Simulation summary

## gas-phase reaction AlCl3 + HBr → AlBrCl2 + HCl
ωB97X-D3(BJ) results
length of the reacting Al–Cl bond in the first reactant: 2.07 angstrom
Mayer bond order (MBO) of the reactive Al–Cl bond in the first reactant: 1.27
Hirshfeld charge of Al in the first reactant: 0.54 e
H–Br interatomic distance for the bond undergoing reaction in the second reactant: 1.42 angstrom
Mayer bond index for the H-Br bond that reacts in the second reactant: 0.99

## hafnon (HfSiO$_{4}$), manganese on the hafnium site, charge 0, spin 3/2, about C2v symmetry
r2SCAN on HSE06 geometries results
total net spin on hafnium atoms: 0.01 electrons
total net spin on manganese atoms: 2.97 electrons
total net spin on oxygen atoms: 0.01 electrons
total net spin on silicon atoms: 0.02 electrons

## non-crystalline In-Ga oxide of metal composition In:Ga = 2:1, O atom (bonded to 4 In at 2.10 to 2.38 Å), defect-free, quenched sample 7
DFT-r2SCAN results
remark: such values missed their lab check; a learned potential made the glass
¹⁷O quadrupolar coupling constant C_Q: -2.96 MHz
EFG tensor asymmetry: 0.48

## the gas-phase protolysis Al(NH2)F2 + NH3 → Al(NH2)2F + HF
collision-limit rate theory on CCSD(T)//ωB97X-D3(BJ) results
remark: the same calculation in ωB97M-V missed its lab check on rates; no saddle was found, and the real rate may be far lower; the pair may be trapped as a complex
decadic logarithm of an upper limit on the reaction rate constant in cm³ per molecule per second at 100 °C in the high-pressure limit: -22.3
decadic logarithm of an upper limit on the reaction rate constant in cm³ per molecule per second at 200 °C in the high-pressure limit: -19.5
decadic logarithm of an upper limit on the reaction rate constant in cm³ per molecule per second at 300 °C in the high-pressure limit: -17.6
decadic logarithm of an upper limit on the reaction rate constant in cm³ per molecule per second at 400 °C in the high-pressure limit: -16.3

## cubic Y$_{2}$O$_{3}$, defect pair of nitrogen on the oxygen site and an oxygen vacancy, charge 0, spin 1/2, about C1 symmetry, nucleus: N with 4 Y at 2.20 to 2.28 Å, part of the defect, 4.51 Å from the atom with the most spin
DFT-HSE06 results
N$_{p}$↑ − N$_{p}$↓ in the atom's PAW sphere: 0.014 electrons

## non-crystalline In-Zn oxide of metal composition In:Zn = 1:3, O atom (of a hydroxyl; neighbours Zn at 1.97 Å (which has 4 O), Zn at 2.07 Å (4 O), In at 2.27 Å (5 O); H at 0.969 Å; 0.97 Å from the defect) at interstitial H (charge +1; as a hydroxyl; nearest metals Zn at 2.4 Å, Zn at 2.5 Å, Zn at 2.7 Å, In at 2.8 Å and Zn at 3.0 Å), 1 eV broadening, energy scale calibrated to ZnO's measured peak
r2SCAN with a full core hole results
remark: such values missed their lab check; a learned potential made the glass
oxygen K-edge XAS onset (0.25 Mb cross-section threshold): 533.43 eV
O K-edge XAS centroid (528–548 eV): 539.32 eV
1st peak energy in O K-XANES (of 3 peaks): 535.8 eV
energy of the 2nd of 3 maxima in the oxygen K-edge X-ray absorption spectrum: 538.5 eV
E$_{peak}$ (O K-edge absorption, peak 3 of 3): 545.0 eV

## C [Fd-3m], Ge on C's site next to interstitial C, charge -1, spin 1/2, about Cs symmetry, nucleus: C with 3 C at 1.33 to 1.40 Å, part of the defect and with the most spin
r2SCAN on HSE06 geometries results
remark: in a test radical the isotropic part was over 25% off the all-electron value
¹³C Fermi contact term a: 127 MHz
axial component b of the carbon-13 hyperfine tensor (A∥ = a + 2b): 80.6 MHz

## bare NiSi(010), in the setting Pnma, whose b is the shortest axis, Si atom (in C3H10NSi; bonded to N and 3 C) of reacted SiMe3(NHSiMe3) (split into C3H9Si (on Si) and C3H10NSi (on Si)), coverage 0.44 per nm²
r2SCAN ΔSCF on r2SCAN+rVV10 geometries results
remark: its lab check passed, but had no case like this; the thin slab distorts; the surface is metastable, as it has a lower form; other products may be lower
Si 2p3/2 BE (vs. E$_{F}$, one-point calibration to experiment): 100.42 eV
Si 2p3/2 relative binding energy (substrate line set to zero): 0.85 eV
Si 2p3/2 initial-state shift vs. the substrate line: -0.96 eV
final-state component of the Si 2p3/2 CLS (referenced to the substrate line): 1.81 eV